DFT results

RPBE predicts that Zr at the Σ5 (310)[001] symmetric tilt grain boundary in fcc Cu (one solute atom per 0.81 nm²) (remark: only its sign in r2SCAN was checked against measurements) has a free-surface minus interface segregation energy per solute atom (Rice-Wang, negative = embrittling), with the most stable site on either fracture surface of 1.19 eV.

r2SCAN gives O at the bcc Mo Σ13 (431)[-111] symmetric tilt boundary (solute coverage of one atom per 1.01 nm²) (remark: only its sign was checked against measurements) a Rice-Wang change in work of separation per solute atom, solute left in its as-cleaved position (negative if embrittling) of -1.82 eV and a Δ(2γ_int), solute left at its as-cleaved site of -0.29 J m⁻².

r2SCAN gives interstitial N at the coincidence interface of tetragonal MoSi2(110) with Ti-terminated TiN(111) (one solute atom per 0.71 nm², matched at 4:9 surface cells, rotated by 0.1°, TiN strained by 0.9% and 0.6%) (remark: this method missed its lab check; an idealized interface, with no sites tried inside the TiN; the conductor would break within itself first) a ΔW_sep per solute atom (Rice-Wang), solute on the TiN fracture surface, negative for embrittlement of -1.98 eV and a solute-induced change in the work of separation per unit area, with the solute left on the TiN fracture surface of -0.45 J m⁻².

PBEsol gives H at the Mo(110)/β-Si3N4(0001) coincidence interface (1.05 nm² of interface per solute atom, surface cell ratio 15:2, relative rotation 19.5°, residual Si3N4 strain 3.6% / 1.5%) (remark: the same calculation in r2SCAN missed its lab check; an idealized interface, with no sites tried inside the Si3N4; the fracture surfaces are metastable) a Rice-Wang change in work of separation per solute atom, solute on the Mo fracture surface (negative if embrittling) of -0.32 eV.